{"formula": "trigonal SnNbHfS₆", "sg": "P3m1", "case": "substitutional Ta impurity at the Hf site (Ta_Hf), substituted fraction x = 1/4", "xc": "r2SCAN+D3(BJ)", "lattice parameter along the a axis [Å]": 3.534, "unit-cell parameter c [Å]": 17.67, "average of the 6 shortest interatomic distances from the doping site [Å]": 2.471, "atomic volume change ΔΩ/Ω0 [%]": -1.429}
{"formula": "CuO", "sg": "P42/mmc", "case": "Cl substituting for O, under +1% of biaxial strain in the (001) plane, 6.25% Cl", "xc": "DFT (PBE)", "lattice parameter along the a axis [Å]": 2.988, "unit-cell parameter c [Å]": 5.260, "average of the 4 shortest interatomic distances from the doping site [Å]": 2.250, "atomic volume change ΔΩ/Ω0 [%]": 2.328}
{"formula": "trigonal Ga₆AsN₅", "sg": "P31m", "case": "substitutional Ge impurity at the Ga site (Ge_Ga) (site 2 of 3), substituted fraction x = 1/18", "xc": "DFT (PBE)", "lattice parameter along the a axis [Å]": 5.849, "unit-cell parameter c [Å]": 5.450, "average of the 4 shortest interatomic distances from the doping site [Å]": 1.958, "atomic volume change ΔΩ/Ω0 [%]": 0.963}
{"formula": "CuInGeSe4", "sg": "I-4", "xc": "r2SCAN meta-GGA", "lattice parameter along the a axis [Å]": 5.803, "unit-cell parameter c [Å]": 10.70}